DFT results

When Ni4ErB (space group P6/mmm, no. 191) is calculated with r²SCAN, the density is 9.57 g/cm³, the energy above competing phases is -22 meV/atom and the states at Fermi level is 0.37 per eV per atom.
When Th2CAs (space group P6_3/mmc, no. 194) is calculated with r2SCAN+rVV10, the density is 9.86 g/cm³, the energy above competing phases is 85 meV/atom, the cohesive energy is 6.81 eV/atom and the states at Fermi level is 0.52 per eV per atom.
When GeSeS (space group P2_1/c, no. 14) is calculated with r2SCAN+D4, the density is 3.89 g/cm³ and the energy above competing phases is 6 meV/atom. As measured, GeSeS (β) has a density of 3.6 g/cm³ (phase obtained by shock compression).
We ran r²SCAN on Ti24N31 (space group Cmmm, no. 65) and found that its density is 4.50 g/cm³, its energy above competing phases is 58 meV/atom, its cohesive energy is 6.42 eV/atom and its states at Fermi level is 0.24 per eV per atom.
When Ag2Pt6LuNaB2 (space group P6/mmm, no. 191) is calculated with r²SCAN, the density is 13.48 g/cm³, the energy above competing phases is 35 meV/atom, the cohesive energy is 5.37 eV/atom and the states at Fermi level is 0.24 per eV per atom.
We ran HSEsol on Cd8Ag15KSi8Se24S8 (space group P1, no. 1) (ISPIN = 1) and found that its density is 5.26 g/cm³.
We ran r²SCAN on Mg2GeSe3 (space group P-3m1) and found that its density is 4.65 g/cm³, its energy above competing phases is 82 meV/atom and its cohesive energy is 3.47 eV/atom.
When 2H delafossite InCuO2 is calculated with r²SCAN, the density is 6.39 g/cm³, the energy above competing phases is 21 meV/atom and the cohesive energy is 4.32 eV/atom.